Relaxed structures from a DFT study of Ge at the coincidence interface of Cu(111) with Si-terminated 3C-SiC(111)

They can include metastable forms and reference structures, such as a clean host or a free molecule. Learned potentials proposed many of the starting structures, and made any amorphous part.

A periodic cell (C36Cu90GeSi36), relaxed in r2SCAN with the first 31 atoms held:
163
Lattice="8.8487 2.1895 0 -6.3205 6.5684 0 0 0 24.6907" pbc="T T T"
Si -6.311 6.565 21.035
Si -2.102 2.193 21.056
Si 0.854 2.906 21.062
Si 3.801 3.646 21.059
Si -4.214 4.379 21.062
Si -1.255 5.106 21.078
Si 1.691 5.828 21.056
Si -3.354 7.295 21.056
Si -0.404 8.031 21.062
C 4.23 1.941 21.624
C 2.111 4.128 21.624
C 5.064 4.869 21.624
C 1.278 1.195 21.674
C 7.186 2.686 21.674
C -0.829 3.401 21.689
C -2.945 5.589 21.689
C 0.008 6.327 21.689
C 2.941 7.057 21.674
Cu 1.317 2.078 23.549
Cu -1.25 2.238 23.498
Cu 6.401 2.279 23.549
Cu -0.014 4.308 23.487
Cu -2.566 4.429 23.487
Cu -3.741 6.535 23.498
Cu 1.226 6.544 23.498
Cu -6.311 6.565 23.499
Cu -1.185 6.579 23.487
Cu 3.686 6.581 23.549
Cu 3.895 2.175 23.578
Cu 2.481 4.3 23.578
Cu 5.029 4.463 23.578
Cu -0.006 1.452 0.898
Cu 2.557 1.461 0.907
Cu 5.1 1.458 0.9
Cu 1.258 3.619 0.899
Cu 3.803 3.648 0.918
Cu -1.277 3.651 0.875
Cu 6.319 3.663 0.908
Cu 0.018 5.814 0.875
Cu 2.531 5.82 0.907
Cu -5.042 5.855 0.897
Cu -2.503 5.855 0.874
Cu 5.05 5.866 0.899
Cu 1.288 8.015 0.898
Cu -1.249 5.107 2.947
Cu 1.281 0.73 2.96
Cu -2.52 2.927 2.955
Cu 0.005 2.914 2.956
Cu 2.542 2.916 2.971
Cu 5.074 2.917 2.972
Cu 7.598 2.919 2.96
Cu -3.776 5.119 2.955
Cu 1.275 5.099 2.955
Cu 3.807 5.111 2.971
Cu -2.502 7.298 2.954
Cu 0.025 7.291 2.954
Cu 2.545 7.297 2.959
Cu -1.254 2.193 5.018
Cu 1.28 2.184 5.016
Cu 3.812 2.184 5.021
Cu 6.343 2.189 5.018
Cu -2.514 4.384 5.018
Cu 0.015 4.37 5.018
Cu 2.543 4.375 5.02
Cu 5.075 4.379 5.021
Cu -6.302 6.567 5.008
Cu -3.766 6.57 5.015
Cu -1.236 6.567 5.018
Cu 1.283 6.558 5.016
Cu 3.808 6.569 5.016
Cu 0.013 1.456 7.061
Cu 2.558 1.458 7.087
Cu 5.094 1.466 7.078
Cu 1.287 3.631 7.078
Cu 3.815 3.647 7.074
Cu -1.256 3.654 7.085
Cu 6.339 3.655 7.087
Cu -5.03 5.846 7.061
Cu -2.492 5.848 7.084
Cu 0.027 5.822 7.083
Cu 2.548 5.83 7.086
Cu 5.066 5.845 7.078
Cu 1.294 8.02 7.06
Cu 1.295 0.757 9.112
Cu -2.539 2.939 9.15
Cu -0.008 2.927 9.117
Cu 7.583 2.909 9.113
Cu -3.74 5.134 9.116
Cu 1.293 5.065 9.148
Cu -2.467 7.321 9.15
Cu 0.035 7.264 9.116
Cu 2.576 7.278 9.112
Cu 2.567 2.921 9.152
Cu 5.073 2.929 9.151
Cu -1.236 5.109 9.175
Cu 3.816 5.095 9.151
Ge -6.297 6.567 11.146
Cu 6.291 2.108 11.182
Cu -1.311 2.171 11.176
Cu 1.244 2.274 11.182
Cu 1.338 6.515 11.173
Cu -3.749 6.642 11.174
Cu 3.915 6.566 11.178
Cu 3.791 2.201 11.331
Cu -2.489 4.398 11.266
Cu 0.006 4.381 11.269
Cu 2.576 4.398 11.326
Cu 5.087 4.355 11.333
Cu -1.231 6.549 11.268
Si 2.952 0.731 13.446
Si 0.84 2.933 13.442
Si -4.183 4.376 13.442
Si 6.751 4.368 13.445
Si -1.255 5.105 13.43
Si 1.7 5.837 13.444
Si -0.422 8.005 13.442
Si 3.801 3.646 13.461
Si -6.311 6.564 13.559
C 1.272 1.227 14.116
C 4.22 1.941 14.11
C 7.16 2.664 14.116
C -0.842 3.404 14.112
C 2.115 4.135 14.11
C 5.069 4.861 14.11
C -2.935 5.598 14.112
C 0.011 6.313 14.112
C 2.971 7.044 14.116
Si 1.274 1.221 16.011
Si 4.22 1.943 16.011
Si 7.165 2.669 16.01
Si -0.837 3.404 16.006
Si 2.117 4.134 16.011
Si 5.067 4.86 16.011
Si -2.938 5.594 16.006
Si 0.009 6.319 16.006
Si 2.965 7.047 16.01
C -0.416 1.699 16.629
C 2.537 2.432 16.637
C 5.485 3.158 16.636
C -2.52 3.891 16.637
C 0.429 4.617 16.637
C 3.382 5.348 16.637
C -4.625 6.082 16.629
C -1.674 6.808 16.637
C 1.275 7.535 16.629
Si -0.414 1.7 18.523
Si 2.538 2.429 18.533
Si 5.487 3.161 18.533
Si -2.521 3.892 18.535
Si 0.429 4.615 18.535
Si 3.379 5.348 18.533
Si -4.625 6.079 18.523
Si -1.673 6.809 18.535
Si 1.273 7.537 18.523
C 3.801 3.646 19.148
C -6.311 6.565 19.143
C -2.093 2.189 19.152
C 0.849 2.909 19.155
C -4.209 4.382 19.154
C -1.255 5.105 19.169
C 1.69 5.838 19.152
C -3.362 7.29 19.152
C -0.405 8.026 19.154

A periodic cell (C36Cu90GeSi36), relaxed in r2SCAN with the first 31 atoms held:
163
Lattice="8.8487 2.1895 0 -6.3205 6.5684 0 0 0 24.6907" pbc="T T T"
Si -6.311 6.565 21.035
Si -2.102 2.193 21.056
Si 0.854 2.906 21.062
Si 3.801 3.646 21.059
Si -4.214 4.379 21.062
Si -1.255 5.106 21.078
Si 1.691 5.828 21.056
Si -3.354 7.295 21.056
Si -0.404 8.031 21.062
C 4.23 1.941 21.624
C 2.111 4.128 21.624
C 5.064 4.869 21.624
C 1.278 1.195 21.674
C 7.186 2.686 21.674
C -0.829 3.401 21.689
C -2.945 5.589 21.689
C 0.008 6.327 21.689
C 2.941 7.057 21.674
Cu 1.317 2.078 23.549
Cu -1.25 2.238 23.498
Cu 6.401 2.279 23.549
Cu -0.014 4.308 23.487
Cu -2.566 4.429 23.487
Cu -3.741 6.535 23.498
Cu 1.226 6.544 23.498
Cu -6.311 6.565 23.499
Cu -1.185 6.579 23.487
Cu 3.686 6.581 23.549
Cu 3.895 2.175 23.578
Cu 2.481 4.3 23.578
Cu 5.029 4.463 23.578
Cu 0.02 1.413 0.898
Cu 2.583 1.421 0.905
Cu 5.124 1.42 0.898
Cu -1.251 3.613 0.876
Cu 1.284 3.579 0.9
Cu 3.828 3.61 0.917
Cu 6.348 3.626 0.911
Cu -5.014 5.815 0.899
Cu -2.476 5.819 0.872
Cu 0.046 5.776 0.873
Cu 2.559 5.781 0.905
Cu 5.08 5.827 0.903
Cu 1.315 7.975 0.895
Cu -1.197 5.034 2.944
Cu 0.078 7.218 2.95
Cu 1.333 0.656 2.961
Cu 0.057 2.837 2.955
Cu 2.594 2.839 2.97
Cu 5.127 2.843 2.969
Cu 7.652 2.842 2.963
Cu -2.466 2.851 2.963
Cu -3.718 5.045 2.955
Cu 1.327 5.023 2.954
Cu 3.858 5.037 2.969
Cu -2.451 7.224 2.956
Cu 2.6 7.222 2.957
Cu -1.175 2.077 5.022
Cu 1.355 2.074 5.019
Cu 3.894 2.074 5.02
Cu 6.419 2.078 5.023
Cu -2.428 4.272 5.024
Cu 0.093 4.259 5.015
Cu 2.621 4.258 5.017
Cu 5.146 4.272 5.022
Cu 1.363 6.449 5.004
Cu -3.689 6.458 5.016
Cu -1.157 6.459 5.011
Cu 3.892 6.459 5.012
Cu 2.626 8.643 5.011
Cu 0.117 1.303 7.065
Cu 2.662 1.309 7.073
Cu 5.193 1.317 7.093
Cu -1.141 3.496 7.093
Cu 1.387 3.487 7.087
Cu 3.914 3.496 7.084
Cu 6.43 3.512 7.084
Cu -4.924 5.693 7.067
Cu -2.38 5.705 7.077
Cu 0.137 5.678 7.069
Cu 2.655 5.682 7.059
Cu 5.181 5.702 7.082
Cu 1.393 7.873 7.058
Cu 1.414 0.558 9.115
Cu 0.136 2.706 9.145
Cu 2.686 2.71 9.149
Cu 7.702 2.742 9.102
Cu -1.106 4.91 9.146
Cu 1.435 4.882 9.139
Cu 3.964 4.923 9.125
Cu -3.606 4.967 9.118
Cu 0.156 7.094 9.115
Cu 2.709 7.118 9.096
Cu 5.195 2.741 9.176
Cu -2.397 2.755 9.171
Cu -2.357 7.134 9.165
Cu 4.063 6.395 11.145
Cu 2.668 8.579 11.131
Cu 6.457 1.895 11.201
Cu -1.143 1.955 11.216
Cu 0.171 4.12 11.238
Cu 2.81 4.108 11.221
Cu -1.095 6.3 11.246
Ge 1.522 6.312 11.152
Cu -3.643 6.423 11.211
Cu 1.4 2.004 11.263
Cu 5.265 4.149 11.308
Cu -2.345 4.19 11.267
Cu 3.978 1.944 11.402
Si -0.015 0.05 13.448
Si -2.117 2.216 13.44
Si 0.821 2.973 13.439
Si -4.214 4.414 13.436
Si -1.282 5.135 13.434
Si 2.921 0.766 13.455
Si 5.869 1.482 13.469
Si 3.791 3.685 13.452
Si 1.672 5.896 13.555
C 1.245 1.266 14.108
C 4.19 1.978 14.116
C 7.144 2.701 14.111
C -0.861 3.438 14.114
C 2.098 4.176 14.106
C 5.05 4.899 14.11
C -2.961 5.633 14.11
C -0.024 6.353 14.131
C 2.951 7.103 14.117
Si 1.255 1.247 16.004
Si 4.203 1.969 16.017
Si 7.154 2.695 16.005
Si -0.852 3.429 16.008
Si 2.103 4.161 16.014
Si 5.053 4.887 16.008
Si -2.957 5.622 16.006
Si -0.013 6.347 16.021
Si 2.95 7.085 16.009
C -0.431 1.724 16.629
C 2.52 2.457 16.636
C 5.472 3.183 16.634
C -2.535 3.917 16.636
C 0.415 4.641 16.639
C 3.368 5.378 16.633
C -4.639 6.112 16.631
C -1.694 6.834 16.644
C 1.26 7.561 16.632
Si -0.422 1.714 18.523
Si 2.529 2.444 18.534
Si 5.479 3.175 18.532
Si -2.53 3.907 18.535
Si 0.421 4.63 18.537
Si 3.371 5.364 18.531
Si -4.634 6.096 18.524
Si -1.684 6.824 18.54
Si 1.264 7.552 18.524
C 0.001 0.01 19.144
C 3.794 3.659 19.146
C 2.95 0.735 19.154
C 5.908 1.471 19.155
C -2.101 2.201 19.151
C 0.841 2.921 19.155
C -4.217 4.395 19.154
C -1.263 5.118 19.169
C 1.683 5.851 19.152

A periodic cell (C36Cu90GeSi36), relaxed in r2SCAN with the first 31 atoms held:
163
Lattice="8.8487 2.1895 0 -6.3205 6.5684 0 0 0 24.6907" pbc="T T T"
Si -6.311 6.565 21.035
Si -2.102 2.193 21.056
Si 0.854 2.906 21.062
Si 3.801 3.646 21.059
Si -4.214 4.379 21.062
Si -1.255 5.106 21.078
Si 1.691 5.828 21.056
Si -3.354 7.295 21.056
Si -0.404 8.031 21.062
C 4.23 1.941 21.624
C 2.111 4.128 21.624
C 5.064 4.869 21.624
C 1.278 1.195 21.674
C 7.186 2.686 21.674
C -0.829 3.401 21.689
C -2.945 5.589 21.689
C 0.008 6.327 21.689
C 2.941 7.057 21.674
Cu 1.317 2.078 23.549
Cu -1.25 2.238 23.498
Cu 6.401 2.279 23.549
Cu -0.014 4.308 23.487
Cu -2.566 4.429 23.487
Cu -3.741 6.535 23.498
Cu 1.226 6.544 23.498
Cu -6.311 6.565 23.499
Cu -1.185 6.579 23.487
Cu 3.686 6.581 23.549
Cu 3.895 2.175 23.578
Cu 2.481 4.3 23.578
Cu 5.029 4.463 23.578
Cu -0.027 1.5 0.896
Cu 2.539 1.508 0.91
Cu 5.08 1.502 0.907
Cu -1.298 3.696 0.872
Cu 1.237 3.667 0.899
Cu 3.784 3.696 0.917
Cu 6.301 3.708 0.904
Cu -5.062 5.903 0.895
Cu -2.523 5.902 0.872
Cu -0.001 5.862 0.876
Cu 2.509 5.867 0.907
Cu 5.03 5.912 0.897
Cu 1.266 8.061 0.902
Cu -1.29 5.2 2.941
Cu 1.237 0.824 2.956
Cu -2.562 3.016 2.954
Cu -0.037 3.009 2.953
Cu 2.505 3.007 2.968
Cu 5.037 3.009 2.97
Cu 7.558 3.01 2.96
Cu -3.818 5.211 2.952
Cu 1.238 5.19 2.956
Cu 3.767 5.204 2.971
Cu -2.542 7.387 2.961
Cu -0.014 7.38 2.963
Cu 2.505 7.389 2.961
Cu -0.044 0.133 5.013
Cu -1.315 2.329 5.011
Cu 1.219 2.323 5.007
Cu 3.759 2.322 5.021
Cu 6.288 2.321 5.021
Cu -2.572 4.519 5.009
Cu -0.046 4.513 5.015
Cu 2.488 4.506 5.019
Cu 5.011 4.513 5.023
Cu -3.834 6.707 5.01
Cu -1.299 6.701 5.025
Cu 1.227 6.688 5.023
Cu 3.748 6.704 5.019
Cu -0.064 1.641 7.053
Cu 2.479 1.646 7.066
Cu 5.021 1.646 7.087
Cu -1.332 3.837 7.078
Cu 1.202 3.818 7.071
Cu 3.74 3.824 7.097
Cu 6.262 3.834 7.074
Cu -5.113 6.021 7.069
Cu -2.589 6.029 7.071
Cu -0.056 6.011 7.095
Cu 2.476 5.995 7.086
Cu 4.992 6.026 7.075
Cu 1.216 8.19 7.069
Cu 1.196 0.95 9.087
Cu 3.755 0.979 9.127
Cu -0.119 3.147 9.118
Cu 7.499 3.108 9.095
Cu -2.629 3.156 9.134
Cu 2.46 3.157 9.142
Cu 1.19 5.32 9.148
Cu -3.86 5.353 9.139
Cu -1.365 5.354 9.142
Cu 2.476 7.49 9.123
Cu 5.001 3.154 9.173
Cu 3.738 5.327 9.164
Cu -0.05 7.503 9.163
Cu -0.058 0.223 11.133
Cu -1.452 2.374 11.151
Cu 6.228 2.387 11.24
Ge 1.096 2.494 11.15
Cu -0.156 4.695 11.196
Cu 1.223 6.819 11.238
Cu -3.842 6.901 11.17
Cu 3.783 6.853 11.236
Cu 3.681 2.509 11.266
Cu -2.605 4.654 11.271
Cu 2.449 4.712 11.277
Cu -1.355 6.861 11.273
Cu 4.963 4.633 11.393
Si 6.767 4.315 13.442
Si -1.226 5.064 13.426
Si 1.717 5.805 13.441
Si -0.401 7.973 13.442
Si 2.559 8.702 13.45
Si 3.817 3.61 13.468
Si -4.163 4.336 13.453
Si -3.33 7.25 13.454
Si 0.876 2.86 13.555
C 1.299 1.157 14.129
C 4.241 1.906 14.12
C 7.19 2.621 14.107
C -0.821 3.357 14.106
C 2.133 4.099 14.119
C 5.09 4.821 14.112
C -2.906 5.551 14.114
C 0.03 6.279 14.112
C 2.991 7.006 14.108
Si 1.29 1.175 16.015
Si 4.236 1.916 16.015
Si 7.184 2.639 16.001
Si -0.824 3.37 16.009
Si 2.131 4.107 16.02
Si 5.081 4.831 16.014
Si -2.92 5.561 16.009
Si 0.025 6.292 16.006
Si 2.98 7.021 16.004
C -0.4 1.668 16.629
C 2.549 2.402 16.638
C 5.503 3.131 16.636
C -2.506 3.861 16.639
C 0.44 4.589 16.637
C 3.396 5.322 16.637
C -4.607 6.046 16.635
C -1.659 6.781 16.638
C 1.291 7.508 16.627
Si -0.405 1.683 18.523
Si 2.546 2.412 18.534
Si 5.496 3.145 18.532
Si -2.512 3.874 18.538
Si 0.436 4.599 18.537
Si 3.387 5.332 18.534
Si -4.615 6.06 18.525
Si -1.665 6.793 18.536
Si 1.282 7.521 18.521
C 3.809 3.631 19.147
C 2.545 8.739 19.143
C -2.085 2.173 19.153
C 0.856 2.894 19.155
C -1.248 5.091 19.17
C 1.697 5.824 19.151
C 4.647 6.555 19.156
C -3.355 7.275 19.153
C -0.397 8.012 19.154

A periodic cell (C36Cu90GeSi36), relaxed in r2SCAN with the first 31 atoms held:
163
Lattice="8.8487 2.1895 0 -6.3205 6.5684 0 0 0 24.6907" pbc="T T T"
Si -6.311 6.565 21.035
Si -2.102 2.193 21.056
Si 0.854 2.906 21.062
Si 3.801 3.646 21.059
Si -4.214 4.379 21.062
Si -1.255 5.106 21.078
Si 1.691 5.828 21.056
Si -3.354 7.295 21.056
Si -0.404 8.031 21.062
C 4.23 1.941 21.624
C 2.111 4.128 21.624
C 5.064 4.869 21.624
C 1.278 1.195 21.674
C 7.186 2.686 21.674
C -0.829 3.401 21.689
C -2.945 5.589 21.689
C 0.008 6.327 21.689
C 2.941 7.057 21.674
Cu 1.317 2.078 23.549
Cu -1.25 2.238 23.498
Cu 6.401 2.279 23.549
Cu -0.014 4.308 23.487
Cu -2.566 4.429 23.487
Cu -3.741 6.535 23.498
Cu 1.226 6.544 23.498
Cu -6.311 6.565 23.499
Cu -1.185 6.579 23.487
Cu 3.686 6.581 23.549
Cu 3.895 2.175 23.578
Cu 2.481 4.3 23.578
Cu 5.029 4.463 23.578
Cu -0.009 1.459 0.897
Cu 2.556 1.465 0.905
Cu 5.099 1.462 0.901
Cu 1.255 3.626 0.899
Cu -1.28 3.657 0.873
Cu 3.802 3.654 0.915
Cu 6.32 3.669 0.908
Cu 0.017 5.821 0.875
Cu 2.528 5.826 0.907
Cu -5.045 5.86 0.897
Cu -2.505 5.861 0.874
Cu 5.05 5.872 0.899
Cu 1.285 8.021 0.902
Cu -1.255 5.121 2.943
Cu 1.275 0.743 2.956
Cu -2.524 2.939 2.958
Cu -0.001 2.929 2.954
Cu 2.539 2.927 2.963
Cu 5.074 2.929 2.968
Cu 7.596 2.931 2.963
Cu -3.78 5.13 2.952
Cu 1.273 5.112 2.958
Cu 3.803 5.123 2.968
Cu -2.507 7.31 2.955
Cu 0.02 7.302 2.959
Cu 2.542 7.308 2.962
Cu 0.015 0.015 5.013
Cu -1.258 2.216 5.019
Cu 1.273 2.205 5.006
Cu 3.815 2.208 5.014
Cu 6.342 2.209 5.022
Cu -2.517 4.405 5.021
Cu 0.006 4.398 5.018
Cu 2.541 4.392 5.014
Cu 5.07 4.4 5.021
Cu -3.773 6.586 5.01
Cu -1.245 6.586 5.024
Cu 1.277 6.578 5.022
Cu 3.807 6.585 5.019
Cu -0.002 1.48 7.05
Cu 2.554 1.476 7.048
Cu 5.096 1.486 7.082
Cu -1.263 3.684 7.091
Cu 1.264 3.666 7.061
Cu 3.818 3.68 7.075
Cu 6.327 3.684 7.084
Cu -5.035 5.868 7.064
Cu -2.506 5.873 7.091
Cu 0.018 5.854 7.101
Cu 2.543 5.86 7.074
Cu 5.065 5.87 7.088
Cu 1.285 8.047 7.067
Cu 1.27 0.769 9.105
Cu -0.037 2.942 9.135
Cu 7.585 2.942 9.109
Cu -3.772 5.167 9.139
Cu 0.045 7.314 9.15
Cu 2.561 7.322 9.109
Ge 2.556 2.943 9.164
Cu -2.543 2.967 9.161
Cu 5.09 2.959 9.188
Cu -1.249 5.144 9.18
Cu 1.28 5.115 9.169
Cu 3.815 5.151 9.176
Cu -2.471 7.336 9.158
Cu 0.018 0.038 11.123
Cu -1.311 2.189 11.187
Cu 6.334 2.164 11.225
Cu 1.214 2.277 11.21
Cu 1.344 6.574 11.197
Cu 3.87 6.638 11.21
Cu -3.772 6.674 11.193
Cu -0.022 4.413 11.287
Cu -2.511 4.45 11.267
Cu -1.222 6.6 11.275
Cu 3.807 2.231 11.381
Cu 2.56 4.442 11.38
Cu 5.087 4.421 11.388
Si -1.254 5.101 13.435
Si 2.538 8.745 13.449
Si 2.947 0.732 13.455
Si 0.842 2.924 13.455
Si 3.797 3.641 13.477
Si -4.182 4.37 13.453
Si 6.753 4.354 13.453
Si 1.708 5.832 13.455
Si -0.425 8 13.457
C 1.264 1.214 14.111
C 4.22 1.934 14.124
C 7.168 2.652 14.106
C -0.843 3.397 14.111
C 2.112 4.13 14.126
C 5.072 4.854 14.114
C -2.934 5.596 14.111
C 0.015 6.307 14.113
C 2.973 7.045 14.107
Si 1.27 1.212 16.003
Si 4.22 1.938 16.018
Si 7.17 2.662 16.002
Si -0.837 3.398 16.007
Si 2.116 4.129 16.018
Si 5.068 4.856 16.015
Si -2.938 5.591 16.008
Si 0.011 6.314 16.009
Si 2.966 7.047 16.003
C -0.417 1.694 16.628
C 2.534 2.424 16.639
C 5.488 3.153 16.637
C -2.52 3.888 16.638
C 0.428 4.612 16.64
C 3.382 5.346 16.636
C -4.625 6.078 16.629
C -1.673 6.804 16.64
C 1.277 7.531 16.628
Si -0.414 1.697 18.521
Si 2.537 2.425 18.533
Si 5.488 3.158 18.533
Si -2.521 3.89 18.537
Si 0.428 4.613 18.537
Si 3.379 5.346 18.532
Si -4.625 6.077 18.522
Si -1.673 6.806 18.537
Si 1.274 7.534 18.522
C 3.801 3.643 19.147
C -6.311 6.563 19.143
C -2.093 2.187 19.152
C 0.848 2.906 19.155
C -4.21 4.38 19.155
C -1.255 5.103 19.171
C 1.69 5.836 19.152
C -3.362 7.287 19.153
C -0.404 8.024 19.155

A periodic cell (C36Cu90GeSi36), relaxed in r2SCAN with the first 31 atoms held:
163
Lattice="8.8487 2.1895 0 -6.3205 6.5684 0 0 0 24.6907" pbc="T T T"
Si -6.311 6.565 21.035
Si -2.102 2.193 21.056
Si 0.854 2.906 21.062
Si 3.801 3.646 21.059
Si -4.214 4.379 21.062
Si -1.255 5.106 21.078
Si 1.691 5.828 21.056
Si -3.354 7.295 21.056
Si -0.404 8.031 21.062
C 4.23 1.941 21.624
C 2.111 4.128 21.624
C 5.064 4.869 21.624
C 1.278 1.195 21.674
C 7.186 2.686 21.674
C -0.829 3.401 21.689
C -2.945 5.589 21.689
C 0.008 6.327 21.689
C 2.941 7.057 21.674
Cu 1.317 2.078 23.549
Cu -1.25 2.238 23.498
Cu 6.401 2.279 23.549
Cu -0.014 4.308 23.487
Cu -2.566 4.429 23.487
Cu -3.741 6.535 23.498
Cu 1.226 6.544 23.498
Cu -6.311 6.565 23.499
Cu -1.185 6.579 23.487
Cu 3.686 6.581 23.549
Cu 3.895 2.175 23.578
Cu 2.481 4.3 23.578
Cu 5.029 4.463 23.578
Cu -0.005 1.453 0.897
Cu 2.558 1.461 0.908
Cu 5.102 1.457 0.9
Cu 1.258 3.619 0.899
Cu 3.804 3.648 0.919
Cu -1.276 3.65 0.873
Cu 6.322 3.663 0.908
Cu 0.021 5.815 0.873
Cu 2.532 5.821 0.907
Cu -5.041 5.856 0.897
Cu -2.502 5.856 0.873
Cu 5.052 5.868 0.899
Cu 1.289 8.014 0.898
Cu -1.247 5.108 2.941
Cu 1.281 0.733 2.96
Cu -2.519 2.927 2.955
Cu 0.005 2.915 2.954
Cu 2.543 2.916 2.972
Cu 5.078 2.917 2.971
Cu 7.601 2.917 2.96
Cu -3.773 5.122 2.954
Cu 1.28 5.099 2.955
Cu 3.809 5.113 2.971
Cu -2.499 7.301 2.955
Cu 0.029 7.29 2.954
Cu 2.55 7.299 2.96
Cu -1.252 2.191 5.013
Cu 1.283 2.187 5.019
Cu 3.82 2.193 5.024
Cu 6.348 2.188 5.02
Cu -2.509 4.385 5.013
Cu 0.022 4.374 5.014
Cu 2.553 4.373 5.025
Cu 5.075 4.381 5.025
Cu -6.297 6.57 5.016
Cu -3.762 6.579 5.011
Cu -1.233 6.571 5.013
Cu 1.295 6.56 5.013
Cu 3.816 6.573 5.019
Cu 0.016 1.461 7.061
Cu 2.568 1.465 7.082
Cu 5.096 1.479 7.084
Cu -1.247 3.644 7.067
Cu 1.301 3.631 7.085
Cu 3.82 3.65 7.104
Cu 6.339 3.66 7.084
Cu -5.021 5.849 7.059
Cu 0.041 5.835 7.065
Cu 2.554 5.826 7.082
Cu 5.064 5.841 7.085
Cu -2.5 5.854 7.065
Cu 1.297 8.019 7.06
Cu 1.293 0.748 9.1
Cu 0.011 2.893 9.147
Cu 7.599 2.912 9.102
Cu -3.774 5.14 9.143
Cu 0.064 7.298 9.145
Cu 2.575 7.291 9.1
Cu -2.537 2.924 9.169
Cu 2.568 2.913 9.18
Cu 5.088 2.933 9.181
Ge -1.231 5.112 9.184
Cu 1.313 5.074 9.167
Cu 3.812 5.104 9.178
Cu -2.476 7.333 9.166
Cu -6.294 6.568 11.111
Cu -1.302 2.138 11.2
Cu 6.344 2.126 11.215
Cu 1.237 2.226 11.212
Cu 1.373 6.536 11.195
Cu 3.881 6.599 11.207
Cu -3.776 6.657 11.193
Cu -2.51 4.403 11.309
Cu 0.019 4.359 11.312
Cu -1.211 6.572 11.309
Cu 3.815 2.2 11.356
Cu 2.568 4.381 11.35
Cu 5.083 4.374 11.357
Si -1.255 5.105 13.439
Si -6.313 6.564 13.44
Si 2.946 0.733 13.456
Si 0.837 2.94 13.456
Si 3.801 3.646 13.473
Si -4.177 4.375 13.456
Si 6.751 4.362 13.456
Si 1.704 5.841 13.455
Si -0.428 8 13.457
C 1.261 1.225 14.102
C 4.216 1.94 14.117
C 7.165 2.656 14.102
C -0.846 3.402 14.122
C 2.115 4.138 14.117
C 5.07 4.859 14.117
C -2.936 5.602 14.121
C 0.014 6.311 14.122
C 2.974 7.054 14.102
Si 1.268 1.219 16
Si 4.219 1.942 16.017
Si 7.169 2.666 16
Si -0.839 3.402 16.012
Si 2.116 4.135 16.017
Si 5.067 4.86 16.017
Si -2.939 5.596 16.011
Si 0.011 6.318 16.012
Si 2.965 7.053 16
C -0.418 1.697 16.629
C 2.533 2.429 16.635
C 5.488 3.156 16.635
C -2.522 3.892 16.641
C 0.428 4.616 16.641
C 3.381 5.352 16.635
C -4.627 6.084 16.628
C -1.673 6.809 16.641
C 1.277 7.535 16.628
Si -0.414 1.699 18.522
Si 2.537 2.428 18.532
Si 5.488 3.16 18.532
Si -2.522 3.892 18.538
Si 0.429 4.615 18.538
Si 3.378 5.349 18.532
Si -4.626 6.08 18.521
Si -1.673 6.809 18.538
Si 1.274 7.537 18.522
C 3.801 3.646 19.145
C -6.312 6.565 19.144
C -2.094 2.188 19.153
C 0.848 2.908 19.155
C -4.21 4.383 19.155
C -1.255 5.106 19.171
C 1.69 5.838 19.152
C -3.363 7.29 19.152
C -0.404 8.026 19.155
